Computed values

We ran r²SCAN on β-PaH3 (space group Pm-3n) and found that its interband contribution to ε2 at 0.5 eV is 49, its interband contribution to ε2 at 0.75 eV is 27, its interband contribution to ε2 at 1 eV is 22, its interband contribution to ε2 at 1.25 eV is 14, its interband contribution to ε2 at 1.5 eV is 11 and its interband contribution to ε2 at 2 eV is 7.3.
We ran r²SCAN on Ge1 Rh1 Ru1 Ta1 (space group I-4m2) and found that its interband contribution to ε2 at 0.5 eV is 49, its interband contribution to ε2 at 0.75 eV is 36, its interband contribution to ε2 at 1 eV is 25, its interband contribution to ε2 at 1.25 eV is 18, its interband contribution to ε2 at 1.5 eV is 27 and its interband contribution to ε2 at 2 eV is 25.
When Al5 Nb1 Rh4 (space group P4/mmm) is calculated with r²SCAN, the interband contribution to ε2 at 3 eV is 14 and the interband contribution to ε2 at 5 eV is 5.7.
We ran r²SCAN on P2 Pd8 Sr1 (space group C2/m) and found that its interband contribution to ε2 at 0.5 eV is 65, its interband contribution to ε2 at 0.75 eV is 46, its interband contribution to ε2 at 1 eV is 37, its interband contribution to ε2 at 1.25 eV is 29, its interband contribution to ε2 at 1.5 eV is 24 and its interband contribution to ε2 at 2 eV is 18.
We ran r²SCAN on T-50 B and found that its interband contribution to ε2 at 0.5 eV is 53, its interband contribution to ε2 at 0.75 eV is 28, its interband contribution to ε2 at 1 eV is 18, its interband contribution to ε2 at 1.25 eV is 12, its interband contribution to ε2 at 1.5 eV is 6.1 and its interband contribution to ε2 at 2 eV is 3.4.
We ran r²SCAN on Ag1 Mg6 Rh1 (space group I4/mmm) and found that its interband contribution to ε2 at 0.5 eV is 62, its interband contribution to ε2 at 0.75 eV is 55, its interband contribution to ε2 at 1 eV is 38, its interband contribution to ε2 at 1.25 eV is 22, its interband contribution to ε2 at 1.5 eV is 22 and its interband contribution to ε2 at 2 eV is 18.
When Al1 Pd1 Zn1 (space group I4mm) is calculated with r²SCAN, the interband contribution to ε2 at 0.5 eV is 11, the interband contribution to ε2 at 0.75 eV is 13, the interband contribution to ε2 at 1 eV is 15, the interband contribution to ε2 at 1.25 eV is 18, the interband contribution to ε2 at 1.5 eV is 24 and the interband contribution to ε2 at 2 eV is 16.
When MgPt8In2 (space group Immm) is calculated with r²SCAN, the interband contribution to ε2 at 0.5 eV is 83, the interband contribution to ε2 at 0.75 eV is 55, the interband contribution to ε2 at 1 eV is 46, the interband contribution to ε2 at 1.25 eV is 39, the interband contribution to ε2 at 1.5 eV is 30 and the interband contribution to ε2 at 2 eV is 22.
When Ir1 Sc2 Si1 (space group P2₁/m) is calculated with r²SCAN, the interband contribution to ε2 at 3 eV is 13 and the interband contribution to ε2 at 5 eV is 11.
We ran r²SCAN on Ni1 Sn1 Zr1 (space group P6₃mc) and found that its interband contribution to ε2 at 0.5 eV is 0.73, its interband contribution to ε2 at 0.75 eV is 17, its interband contribution to ε2 at 1 eV is 24, its interband contribution to ε2 at 1.25 eV is 15, its interband contribution to ε2 at 1.5 eV is 13 and its interband contribution to ε2 at 2 eV is 23.
We ran r²SCAN on Ni1 Rh2 Se2 (space group Ibam) and found that its interband contribution to ε2 at 3 eV is 14 and its interband contribution to ε2 at 5 eV is 5.3.
When Ca3 Ga2 Pd7 (space group R-3m) is calculated with r²SCAN, the interband contribution to ε2 at 0.5 eV is 75, the interband contribution to ε2 at 0.75 eV is 66, the interband contribution to ε2 at 1 eV is 42, the interband contribution to ε2 at 1.25 eV is 29, the interband contribution to ε2 at 1.5 eV is 21 and the interband contribution to ε2 at 2 eV is 16.
When Mg2Pd3Au3 (space group Pmmm) is calculated with r²SCAN, the interband contribution to ε2 at 0.5 eV is 29, the interband contribution to ε2 at 0.75 eV is 28, the interband contribution to ε2 at 1 eV is 33, the interband contribution to ε2 at 1.25 eV is 33, the interband contribution to ε2 at 1.5 eV is 31 and the interband contribution to ε2 at 2 eV is 20.
When Au1 Ba1 F1 (space group Cmcm) is calculated with r2SCAN+rVV10, the interband contribution to ε2 at 0.5 eV is 1.6, the interband contribution to ε2 at 0.75 eV is 0.53, the interband contribution to ε2 at 1 eV is 0.29, the interband contribution to ε2 at 1.25 eV is 0.20, the interband contribution to ε2 at 1.5 eV is 0.22 and the interband contribution to ε2 at 2 eV is 3.8.
When Mg1 Rh4 Y1 (space group F-43m) is calculated with r²SCAN, the interband contribution to ε2 at 3 eV is 8.8 and the interband contribution to ε2 at 5 eV is 8.0.
When Ru5 Si2 V1 Y2 (space group P4/mbm) is calculated with r²SCAN, the interband contribution to ε2 at 0.5 eV is 21, the interband contribution to ε2 at 0.75 eV is 13, the interband contribution to ε2 at 1 eV is 18, the interband contribution to ε2 at 1.25 eV is 31, the interband contribution to ε2 at 1.5 eV is 30 and the interband contribution to ε2 at 2 eV is 27.
When Ag4Zn3Ga4 (space group Pmmm) is calculated with r²SCAN, the interband contribution to ε2 at 0.5 eV is 147, the interband contribution to ε2 at 0.75 eV is 93, the interband contribution to ε2 at 1 eV is 57, the interband contribution to ε2 at 1.25 eV is 42, the interband contribution to ε2 at 1.5 eV is 29 and the interband contribution to ε2 at 2 eV is 18.
We ran r²SCAN on H4 Li2 Rh1 (space group I4/mmm) and found that its interband contribution to ε2 at 3 eV is 1.0 and its interband contribution to ε2 at 5 eV is 3.6.
When Mn2 Np1 Si2 (space group I4/mmm) is calculated with r²SCAN, the interband contribution to ε2 at 3 eV is 12 and the interband contribution to ε2 at 5 eV is 8.7.
We ran r²SCAN on Al1 Cu2 Zn6 (space group C2/m) and found that its interband contribution to ε2 at 3 eV is 18 and its interband contribution to ε2 at 5 eV is 3.8.
We ran r²SCAN on YRhZn11 (space group C2/m) and found that its interband contribution to ε2 at 3 eV is 17 and its interband contribution to ε2 at 5 eV is 6.4.
When Cu8 Sc3 (space group C2/m) is calculated with r²SCAN, the interband contribution to ε2 at 3 eV is 13 and the interband contribution to ε2 at 5 eV is 9.1.
When Mo5 Nb3 (space group Imm2) is calculated with r²SCAN, the interband contribution to ε2 at 3 eV is 20 and the interband contribution to ε2 at 5 eV is 20.
When La3 Mg2 Zn1 (space group Cmmm) is calculated with r²SCAN, the interband contribution to ε2 at 0.5 eV is 43, the interband contribution to ε2 at 0.75 eV is 30, the interband contribution to ε2 at 1 eV is 34, the interband contribution to ε2 at 1.25 eV is 35, the interband contribution to ε2 at 1.5 eV is 30 and the interband contribution to ε2 at 2 eV is 20.
We ran r²SCAN on Pd2 Rh2 Ru1 (space group P-3m1) and found that its interband contribution to ε2 at 3 eV is 15 and its interband contribution to ε2 at 5 eV is 4.1.
When Ge4 Pd4 Y3 (space group Immm) is calculated with r²SCAN, the interband contribution to ε2 at 3 eV is 16 and the interband contribution to ε2 at 5 eV is 7.1.
We ran r²SCAN on La2C2Cl (space group C2/c) and found that its interband contribution to ε2 at 0.5 eV is 7.0, its interband contribution to ε2 at 0.75 eV is 2.5, its interband contribution to ε2 at 1 eV is 3.6, its interband contribution to ε2 at 1.25 eV is 14, its interband contribution to ε2 at 1.5 eV is 18 and its interband contribution to ε2 at 2 eV is 9.1.
When ScNbAl2 (space group P4/mmm) is calculated with r²SCAN, the interband contribution to ε2 at 3 eV is 14 and the interband contribution to ε2 at 5 eV is 8.6.
We ran r²SCAN on Cu1 Hf5 Pb3 (space group P6₃/mcm) and found that its interband contribution to ε2 at 3 eV is 16 and its interband contribution to ε2 at 5 eV is 14.
We ran r²SCAN on Ag1 In2 La3 (space group P4/mmm) and found that its interband contribution to ε2 at 3 eV is 9.0 and its interband contribution to ε2 at 5 eV is 6.3.
When Mo2 Sc1 (space group P6₃/mmc) is calculated with r²SCAN, the interband contribution to ε2 at 3 eV is 19 and the interband contribution to ε2 at 5 eV is 13.
We ran r²SCAN on CaNi2Si3 (space group Cmcm) and found that its interband contribution to ε2 at 0.5 eV is 45, its interband contribution to ε2 at 0.75 eV is 47, its interband contribution to ε2 at 1 eV is 39, its interband contribution to ε2 at 1.25 eV is 34, its interband contribution to ε2 at 1.5 eV is 29 and its interband contribution to ε2 at 2 eV is 23.